Simulation summary

r2SCAN+U predicts that 2H delafossite copper(I) aluminate has a calculated band gap Eg of 2.58 eV.